r2SCAN molecular dynamics gives the recoil ejection of HfF from the surface of clean amorphous HfO2 after replacing O with 2 F at 10.0 nm⁻² (21.07 eV recoil along the outward surface normal applied to HfF as a unit, bridging ligands included, 5 Hf-O, 2 Hf-F and 1 F-Hf surface bonds, Hf 3.97 Å beneath the topmost atom, 1.19 nm² supercell, T = 0 K, single MD trajectory, fragment taken as the kicked atoms with any ligands carried along, less any that detached) (remark: may be off, as the trajectory didn't conserve energy well; a learned potential made the glass) a retarding force on the leaving fragment at 13.11 fs of 7.53 eV/Å, a retarding force on the leaving fragment at 23.89 fs of 7.19 eV/Å, a retarding force on the leaving fragment at 38.15 fs of 5.10 eV/Å, a retarding force on the leaving fragment at 53.73 fs of 3.91 eV/Å, a retarding force on the leaving fragment at 71.16 fs of 2.59 eV/Å and a retarding force on the leaving fragment at 87.93 fs of 2.01 eV/Å.